Crystal, System, Theory, Remark, Log10 of an upper bound on the high-pressure rate constant in s⁻¹ (200 °C), Log10 of an upper bound on the high-pressure rate constant in s⁻¹ (300 °C), Log10 of an upper bound on the high-pressure rate constant in s⁻¹ (400 °C)
the gas-phase reaction BMe2(acac) → BMe2 + acac, acac: acetylacetonato, a collision-limit estimate on ωB97M(2)//PBE0-D3(BJ), not checked against measurements, -39.5, -28.9, -21.4
the gas-phase reaction [In(OMe)3]2 → 2 In(OMe)3, -, a collision-limit estimate on CCSD(T)//PBE0-D3(BJ), not checked against measurements, -6.3, -1.9, 1.2
the gas-phase reaction GaF → Ga + F, -, a collision-limit estimate on ωB97M(2)//PBE0-D3(BJ), not checked against measurements, -48.9, -37.7, -29.8
gas-phase reaction BiEt3 → BiEt2 + Et, -, a collision-limit estimate on ωB97M-V//PBE0-D3(BJ), not checked against measurements, -1.7, 2.1, 4.8
gas-phase reaction PH2(nPr) → PH2 + nPr, -, a collision-limit estimate on r2SCAN-D4//PBE0-D3(BJ), not checked against measurements, -10.0, -4.9, -1.3
gas-phase reaction YF3 → YF2 + F, -, a collision-limit estimate on CCSD(T)//PBE0-D3(BJ), not checked against measurements, -54.1, -41.7, -32.9
gas-phase reaction ZnH(OH) → ZnH + OH, -, a collision-limit estimate on ωB97M(2)//PBE0-D3(BJ), not checked against measurements, -30.8, -22.4, -16.6
gas-phase reaction HfCp(OtBu)3 → HfCp(OtBu)2 + OtBu, -, a collision-limit estimate on ωB97M(2)//PBE0-D3(BJ), not checked against measurements, -32.8, -23.5, -17.0